Calculated properties

Au3Sr on top of a-ZrO2 by r2SCAN (remark: a learned potential made the glass) => work function Φ of the detached electrode 2.65 eV, unrelaxed W_ad 1.72 J/m2
Pm-3m ScAl3(111) on Fm-3m CaF2(111) by r2SCAN+rVV10 => d_min (film–substrate) 2.11 angstrom, interface dipole Δ 1.36 eV